[r2SCAN+rVV10] amorphous SiO2 with a surface OH density of 4.1 nm⁻², band of the Hf-N stretch of N bonded to two C and Hf (mixed with the rock of CH3 bonded to C; the higher in wavenumber of 2 such; one mode per cell) at the reacting site before the step O-H* + O-Hf(NEtMe)3* → (O)2Hf(NEtMe)2* + HNEtMe (earlier: Hf(NEtMe)4 binds at O-H and loses NEtMe as HNEtMe), 1.5 nm² surface cell (remark: not checked against measurements; one small patch, and a learned potential made the glass): out-of-plane IR intensity per cell = 13 km/mol
[DFT (PBEsol)] hydroxylated m-HfO2(-111) (2.3 terminal OH and 2.3 μ-OH per nm²), band of the skeletal bend at Mo bonded to five F and two O (mixed with the skeletal bend at Hf bonded to F and six O; the higher in wavenumber of 2 such; one mode per cell) at the reacting site after the step O-H* + MoF6 → O-MoF5* + HF, 1.3 nm² surface cell (remark: not checked against measurements; other bonds also changed, which the equation doesn't show; the product may have lower forms; less sure, as it couples to atoms that were held; rough, from few k-points): in-plane IR intensity per cell (x + y) = 87 km/mol
[DFT (PBEsol)] otherwise H-covered Si(110), band of the scissor of AsH2 bonded to Ge (one mode per cell) at the reacting site after the step AsH3(g) → AsH2* + H* (at two bonded surface atoms (bare Ge and bare Ge)), 1.3 nm² cell (remark: not checked against measurements; the product may have lower forms; rough, from few k-points): in-plane IR intensity per cell (x + y) = 32 km/mol
[r2SCAN+rVV10] hydroxylated (1-102) face of α-Al2O3 with 4.1 singly coordinated and 4.1 multiply coordinated OH groups per nm², band of the bend of OH bonded to three Al (mixed with the Al-O stretch of O bonded to three Al and Hf; the 4th highest in wavenumber of 4 such; one mode per cell) at the reacting site after the step O-H* + HfCl4 → O-HfCl3* + HCl, 1.2 nm² surface cell (remark: not checked against measurements; the product may have lower forms; less sure, as it couples to atoms that were held): out-of-plane IR intensity per cell = 24 km/mol
[r2SCAN+rVV10] amorphous InGaZnO4 with a surface OH density of 6.9 nm⁻², band of the bend of OH bonded to Ga (mixed with the bend of OH bonded to Ga and In; bend of OH bonded to two Zn; one mode per cell) at the reacting site after the step O-AlCl2* + H2O → O-AlCl(OH)* + HCl (earlier: AlCl3 monomer binds at O-H and loses Cl as HCl), 1.2 nm² surface cell (remark: not checked against measurements; one small patch, and a learned potential made the glass; noisy force constants; the product may have lower forms): out-of-plane IR intensity per cell = 11 km/mol
[r2SCAN+rVV10] adsorbate-free Mo(110), band of the antisymmetric deformation of CH3 bonded to Si (2 modes per cell) at the reacting site after the step SiHMe3 → SiMe3* + H*, 1.1 nm² surface cell (remark: not checked against measurements; the product may have lower forms): out-of-plane IR intensity per cell = 0.5 km/mol
[rev-vdW-DF2] β-Si3N4(0001) (NH2: 6.0 nm⁻², NH: 6.0 nm⁻²), band of the twist of NH2 bonded to Hf and Si (mixed with the rock of NH2 bonded to Hf and Si; the lower in wavenumber of 2 such; one mode per cell) at the reacting site before the step N-HfCl2(NH2)* + NH3 → N-HfCl(NH2)2* + HCl (earlier: HfCl4 binds at N-H and loses Cl as HCl, then NH3 replaces the grafted group's Cl with NH2, releasing HCl), 1.5 nm² surface cell (remark: not checked against measurements): out-of-plane IR intensity per cell = 0.7 km/mol
[r2SCAN+rVV10] Ru(0001) with a (2×2) O adlayer at quarter-monolayer coverage in hcp hollows, band of the antisymmetric deformation of CH3 bonded to C (the higher in wavenumber of 2 such; 3 modes per cell) at the reacting site after the step ZnEt2 → ZnEt* + Et*, 1.0 nm² surface cell (remark: not checked against measurements; the product may have lower forms): out-of-plane IR intensity per cell = 0.7 km/mol
[rev-vdW-DF2] adsorbate-free Ir(111), band of the rock of CH3 bonded to Si (the 3rd highest in wavenumber of 3 such; one mode per cell) at the reacting site after the step SiMe3* → SiMe2* + Me* (earlier: SiMe3(NMe2) dissociates at its bond to NMe2), 1.0 nm² surface cell (remark: not checked against measurements; the product may have lower forms): out-of-plane IR intensity per cell = 0.0 km/mol
[DFT (PBEsol)] bare Ge(100), with buckled dimers (p(2×2)), band of the Ge-O stretch of O bonded to Ge and Mo (one mode per cell) at the reacting site after the step MoO2Cl* → MoO2* + Cl* (earlier: MoO2Cl2 dissociates at its bond to Cl), 1.3 nm² cell (remark: not checked against measurements; the product may have lower forms): out-of-plane IR intensity per cell = 9.9 km/mol